Computed values

non-crystalline boron-carbon-nitrogen (45 at.% B, 40 at.% C and 15 at.% N, density 2.790 g/cm³)
functional: DFT (r2SCAN)
remark: a learned potential made the glass
static dielectric constant ε0: 11.567

non-crystalline Ge/Ga-doped SnO2 (16 cation % Ge and 5 cation % Ga)
functional: DFT (r2SCAN)
remark: a learned potential made the glass
static dielectric constant ε0: 14.501

non-crystalline arsenic-antimony-phosphorus-selenium (17 at.% As, 23 at.% Sb, 9 at.% P and 51 at.% Se)
functional: DFT (r2SCAN)
remark: a learned potential made the glass
static dielectric constant ε0: 20.419

non-crystalline Hf-Zr-Zn-O (cation ratio Hf:Zr:Zn = 67:25:8)
functional: DFT (r2SCAN)
remark: a learned potential made the glass
static dielectric constant ε0: 20.472

non-crystalline Hf29.7Si7O43N20.3
functional: DFT (r2SCAN)
remark: a learned potential made the glass
static dielectric constant ε0: 17.917

amorphous In38Ga36Zn26 oxide
functional: DFT (r2SCAN)
remark: a learned potential made the glass
static dielectric constant ε0: 15.278

non-crystalline Ge-Zr-Ti-Pb-O (cation ratio Ge:Zr:Ti:Pb = 53:26:16:5)
functional: DFT (r2SCAN)
remark: a learned potential made the glass
static dielectric constant ε0: 13.260

non-crystalline (Ga0.74Al0.26)2O3
functional: DFT (r2SCAN)
remark: a learned potential made the glass
static dielectric constant ε0: 10.594

non-crystalline Al-Si-P-O (cation ratio Al:Si:P = 48:36:16)
functional: DFT (r2SCAN)
remark: a learned potential made the glass
static dielectric constant ε0: 4.890

non-crystalline Zn-Al-Sn-O (cation ratio Zn:Al:Sn = 43:33:24)
functional: DFT (r2SCAN)
remark: a learned potential made the glass
static dielectric constant ε0: 12.268

amorphous C50Si50 at 2.617 g/cm³
functional: DFT (r2SCAN)
remark: a learned potential made the glass
static dielectric constant ε0: 12.572

non-crystalline germanium-silicon-tellurium-selenium (25 at.% Ge, 6 at.% Si, 41 at.% Te and 28 at.% Se)
functional: DFT (r2SCAN)
remark: a learned potential made the glass
static dielectric constant ε0: 13.698

non-crystalline Si17.3Zr9.1Al7.2B4.1O47.3N14.9
functional: DFT (r2SCAN)
remark: a learned potential made the glass
static dielectric constant ε0: 9.022

non-crystalline Nb/Ba-doped TeO2 (12 cation % Nb and 9 cation % Ba)
functional: DFT (r2SCAN)
remark: a learned potential made the glass
static dielectric constant ε0: 22.573

non-crystalline Si34.4B3.4O38.5N23.6
functional: DFT (r2SCAN)
remark: a learned potential made the glass
static dielectric constant ε0: 4.917

amorphous Si60Y23Zr17 oxynitride with 29% N
functional: DFT (r2SCAN)
remark: a learned potential made the glass
static dielectric constant ε0: 11.832

amorphous Si40Hf32Ta28 oxide
functional: DFT (r2SCAN)
remark: a learned potential made the glass
static dielectric constant ε0: 11.500

amorphous Si83Zr17 oxynitride with 76% N
functional: DFT (r2SCAN)
remark: a learned potential made the glass
static dielectric constant ε0: 10.042

non-crystalline Hf19.5Al7Si7Zr5.5O34.2N26.8
functional: DFT (r2SCAN)
remark: a learned potential made the glass
static dielectric constant ε0: 20.610

non-crystalline germanium-tellurium-selenium-sulfur (18 at.% Ge, 22 at.% Te, 49 at.% Se and 11 at.% S)
functional: DFT (r2SCAN)
remark: a learned potential made the glass
static dielectric constant ε0: 11.692

amorphous Si29Se71
functional: DFT (r2SCAN)
remark: a learned potential made the glass
static dielectric constant ε0: 5.976

non-crystalline germanium-antimony-selenium (5 at.% Ge, 7 at.% Sb and 88 at.% Se)
functional: DFT (r2SCAN)
remark: a learned potential made the glass
static dielectric constant ε0: 11.079

non-crystalline germanium-tellurium-selenium (13 at.% Ge, 37 at.% Te and 50 at.% Se)
functional: r2SCAN+rVV10
remark: a learned potential made the glass
static dielectric constant ε0: 20.8

non-crystalline Hf-Si-Mg-O (cation ratio Hf:Si:Mg = 51:33:16)
functional: DFT (r2SCAN)
remark: a learned potential made the glass
static dielectric constant ε0: 11.725

non-crystalline Ga-Zn-W-O (cation ratio Ga:Zn:W = 64:24:12)
functional: DFT (r2SCAN)
remark: a learned potential made the glass
static dielectric constant ε0: 11.241

non-crystalline Si25.9B9Al2.4Zr2O36.4N24.3
functional: DFT (r2SCAN)
remark: a learned potential made the glass
static dielectric constant ε0: 6.385

non-crystalline Si34.1Ba8.5O18.3N39
functional: DFT (r2SCAN)
remark: a learned potential made the glass
static dielectric constant ε0: 9.521

amorphous Y57Zr43 oxide
functional: DFT (r2SCAN)
remark: a learned potential made the glass
static dielectric constant ε0: 21.972

non-crystalline Si29.2Y10.8O31.2N28.8
functional: DFT (r2SCAN)
remark: a learned potential made the glass
static dielectric constant ε0: 10.529

non-crystalline (Al0.66La0.34)2O3
functional: DFT (r2SCAN)
remark: a learned potential made the glass
static dielectric constant ε0: 15.141

non-crystalline Ta-Al-Hf-O (cation ratio Ta:Al:Hf = 59:22:19)
functional: DFT (r2SCAN)
remark: a learned potential made the glass
static dielectric constant ε0: 15.012

non-crystalline Sn-Ga-Al-O (cation ratio Sn:Ga:Al = 65:23:12)
functional: DFT (r2SCAN)
remark: a learned potential made the glass
static dielectric constant ε0: 12.734